DFT results

| Formula | Space group | System | Theory | Remark | Result |
|---|---|---|---|---|---|
| Sr12Co5SnSi12O42 | P1 | - | r2SCAN+U | - | D_calc 4.08 g/cm³; decomposition energy ΔEd (compound minus competing phases) 22 meV per atom |
| tetragonal Pr2VO8As | I-4m2 | - | HSE06 with spin-orbit coupling where it matters, at 300 K | without spin-orbit coupling | n-type DOS effective mass md* at the HSE06 level 1.76 m₀ |
| NbIr3 | Pm-3m | - | r²SCAN | - | total magnetic moment per atom 0.00 μB per atom |
| sulvanite-type copper vanadium selenide | - | neutral copper vacancy defect (Va_Cu) | r²SCAN | - | total magnetic moment difference (cell with one vacancy minus perfect cell) 0.00 μ_B |
| monoclinic GaCdAgSe3 | Cm | - | HSE | - | calculated minimum direct band gap 0.81 eV; bandgap calculated with spin–orbit coupling (SOC) 0.79 eV; D_calc 5.51 g/cm³; decomposition energy ΔEd (compound minus competing phases) 25 meV per atom |
| monoclinic RuDy2Si2 | C2/m | - | r²SCAN | - | ΔE for the lowest-energy site swap of two unlike atoms 2.34 eV |
| Np2IrZnGe2 | Pmc21 | - | r²SCAN | the magnetic order is undecided | total magnetic moment per atom 1.22 μB per atom |
| tetragonal ordered PbCu2Cd0.5Zn0.5Se4 | P-42m | - | r²SCAN | - | D_calc 6.22 g/cm³; decomposition energy ΔEd (compound minus competing phases) 76 meV per atom; cohesive energy per atom 3.15 eV per atom; density of states at the Fermi level 0.25 per eV per atom |
| orthorhombic YLiB | Cmcm | - | r²SCAN | - | V/N 19.2 Å³ per atom |
| trigonal Ga35MgN36 | P3m1 | NSP calculation | r²SCAN | - | formation enthalpy -0.64 eV per atom |
| monoclinic In2Ba5O2(010) | C2/m | - | r²SCAN | on (010), with the saddle 0.03 eV below the gas | Ea(NH3(g) dissociative adsorption, r2SCAN) 0.00 eV |
| orthorhombic ZrPbO4 | P2_12_12 | - | HSE | - | calculated minimum direct band gap 2.78 eV; bandgap calculated with spin–orbit coupling (SOC) 2.68 eV |